Simulation summary

transition-state theory on r²SCAN+rVV10 predicts that the reaction [C5H15N2Si]* + Ru(tmm)(CO)3 → [C5H15N2Si]Ru(tmm)(CO)2* + CO (Ru(tmm)(CO)3 = tricarbonyl(trimethylenemethane)ruthenium) at a full inhibitor layer of tris(dimethylamino)(methyl)silane (bound by SiMe(NMe2)3 + H* → SiC5H15N2* + C2H7N; 1.4 per nm²) on a-SiO₂ with an OH site density of 4.1 sites/nm² (1.45 nm² slab cell, gas phase at 10 Pa) (remark: not checked against measurements; an unconfirmed saddle; one patch of a glass that a learned potential made; the slab has a lower form; with estimated vibrations) has a log10 of the pre-exponential factor for the reaction from the adsorbed state in s⁻¹ at 250 °C of 11.9 and a log10 of the surface reaction rate constant relative to the adsorbed state, k in s⁻¹, T = 250 °C of -6.9.
RPBE//rev-vdW-DF2 predicts that SiCl/Rh(111) (remark: the same calculation in rev-vdW-DF2 missed its lab check) has a formation energy relative to SiH₄(g), HCl(g) and H₂(g) of -2.30 eV.